Calculated properties

With r2SCAN, we obtain for Ti5PdZn4 (space group Pmmm, orthorhombic) a mean Bader basin volume V_Bader of Ti of 11.9 Å³, a mean Bader basin volume V_Bader of Pd of 21.1 Å³ and a mean Bader basin volume V_Bader of Zn of 18.3 Å³.